At the DFT (r2SCAN) level, Si on Hf's site in HfO2 (space group Pca21) (net spin 0 μB at charge 0 and 1 μB at charge -1, in a metastable form at charge 0) (remark: from an extrapolated curve; such barriers missed their lab check, and real ones can be far lower) shows a classical capture barrier from the configuration-coordinate curves (electron capture at charge 0) of 0.15 eV, a Marcus capture barrier (electron capture at charge 0) of 0.13 eV and a Marcus capture barrier (hole capture at charge -1) of 0.72 eV.